Computed values

OH- and NH-terminated β-Si3N4(0001) (6.0 OH/nm², 6.0 NH/nm²), bis(cyclopentadienyl)dihydridomolybdenum adsorbed, in-plane cell area 1.50 nm², pressure of the gas 10 Pa / transition-state theory on optB88-vdW//r²SCAN+rVV10 (remark: not checked against measurements; the slab has a lower form) / log10(equilibrium coverage) of the molecularly adsorbed species at 250 °C, as a fraction of sites and with reactions neglected -5.1